Simulation summary

With rev-vdW-DF2, we obtain for the band of the Si-O stretch of OH bonded to Hf and Si (mixed with the motion of the slab's own bonds; one mode per cell) at the reacting site before the step Hf-O-H* + SiH3(NiPr2) → Hf-O-SiH3* + HNiPr2 (earlier: HfCl4 binds at O-H and loses Cl as HCl, then H2O replaces the grafted group's Cl with OH, releasing HCl (three times)) on (101) surface of α-cristobalite SiO$_2$ with 4.9 Q³ silanols/nm² (cell covering 1.6 square nanometres) (remark: not checked against measurements) an integrated IR absorption intensity per cell, polarised along the surface normal of 25 km/mol.
Calculations on the band of the rock of SiH2 bonded to two Si (the higher in wavenumber of 2 such; one mode per cell) at the reacting site before the step H* + H* → H2(g) (with one atom from each of two neighbouring top atoms that aren't dimerised (SiH-H and SiH-H); each site atom also has an outer H) on H/Si(001)-(2×1) (cell covering 2.4 square nanometres) with r2SCAN+rVV10 (remark: not checked against measurements; this method's intensities are noisy on Si and Ge, and weak ones by twofold or more; less sure, as it couples to atoms that were held) yield an integrated IR absorption intensity per cell, polarised along the surface normal of 0.3 km/mol.